When La2NiP2 in I4/mmm is calculated with HSE, the DOS within ~0.2 eV of EF is 0.148 states/eV per atom.
When Cu4TeSe5 in I4/m is calculated with HSE, the calculated band gap is 0.00 eV.
When L12 TiPt3 in Pm-3m is calculated with r²SCAN (remark: without LO-TO splitting), the highest-frequency Γ mode without LO–TO splitting is 171 cm-1.
We ran HSE on BaSr2Mg in Fm-3m and found that its shear modulus (VRH average) is 8.53 GPa, its Hill-averaged Young's modulus is 20.94 GPa, its second-order elastic constant C11 is 18.81 GPa, its second-order elastic constant C12 is 9.81 GPa, its second-order elastic constant C44 is 13.06 GPa and its VRH Poisson's ratio is 0.228.
We ran r2SCAN+rVV10 on ZrMg5 in P2/m and found that its atomic volume is 22.0 Å³/atom.
When HfPtCu2 in P4/mmm is calculated with BEEF-vdW, the lowest Γ-point phonon frequency excluding acoustic modes (imaginary reported as negative) is 76.28 cm-1.
We ran SCAN+rVV10 on FrInO2 in I-42d (+1% [100] uniaxial strain) and found that its calculated Eg^dir is 2.138 eV.
We ran r²SCAN on PdTe5 in P2/m (under +3.6% shear between [100] and [010]) (remark: without LO-TO splitting) and found that its highest-frequency Γ mode without LO–TO splitting is 176 cm-1.
When Be3Mg2CdSe6 in C2 is calculated with TM, the formation energy is -0.82 eV/atom.
We ran HSE on CaCu4P2 in R-3m and found that its formation energy is -0.50 eV/atom.
We ran MS1 on MgZnS2 in I-42d (+2% [110] uniaxial strain) and found that its atomic volume is 21.4 Å³/atom.
When Ga4NP2Sb in P3m1 (-2% uniaxial strain along [1-100]) is calculated with HSE, the atomic volume is 19.7 Å³/atom.
When TaZr3C4 in Pm-3m (at the lattice parameters of TaTi3C4) is calculated with WC, the calculated band gap is 0.00 eV.
We ran optB88-vdW on Cs2CaH2F2 in I4/mmm and found that its formation energy is -2.16 eV/atom.
We ran r²SCAN on Pd4SnBi in F-43m and found that its atomic volume is 18.4 Å³/atom.
We ran HSE12s on NiCd3O4 in Pmmm and found that its magnetization M is 0.00 μB/atom.
When SrHg2In2 in I4/mmm is calculated with PBEsol+D3(BJ) (remark: doubtful: it includes the strain energy of another functional's geometry), the formation energy is -0.41 eV/atom.
When Ge5Si3 in Pm (+3.6% biaxial strain in the (001) plane, other dimensions held) is calculated with HSE (remark: doubtful), the calculated Eg^dir is 0.598 eV.
When W2NbC2Si in Cm is calculated with BEEF-vdW (remark: doubtful: it includes the strain energy of another functional's geometry), the formation energy is 0.15 eV/atom.
When In5P2As2Sb in Cm (-0.8% uniaxial strain along [100]) is calculated with HSE, the calculated Eg^dir is 0.489 eV.
When BAl3N3P in Amm2 is calculated with PET-OMat-S (machine-learned potential) (remark: without LO-TO splitting), the highest-frequency Γ mode without LO–TO splitting is 772 cm-1.
We ran HSE on BaPdBiO6 in P312 and found that its DOS within ~0.2 eV of EF is 0.626 states/eV per atom.
We ran DD-PBE0 on AuAlS2 in P2/c (+2.25% [001] uniaxial strain) and found that its calculated band gap is 1.50 eV.
We ran r²SCAN on KSnS3 in P-1 ((001) biaxial strain, ε = -4.5%) and found that its lowest Γ-point phonon frequency excluding acoustic modes (imaginary reported as negative) is 64.78 cm-1.